Calculated properties

GLLB-SC gives lithium chloride (Fm-3m) (external pressure of 3 GPa) a hole mass (harmonic mean over directions) of 1.151 m_e.

RPBE predicts that KCuTiN2 (P-4m2) has a hole mass (harmonic mean over directions) of 1.615 m_e.

PBEsol predicts that TaNbN2 (Imm2) has a hole mass (harmonic mean over directions) of 0.157 m_e, a shear modulus (Hill average) of 259.9 GPa, a Young's modulus (Hill average) of 625.1 GPa, a Poisson's ratio (Hill average) of 0.203 and a longitudinal speed of sound in a polycrystal of 7.698 km/s.

r2SCAN predicts that GeC5 (P3m1) has a hole mass (harmonic mean over directions) of 0.434 m_e.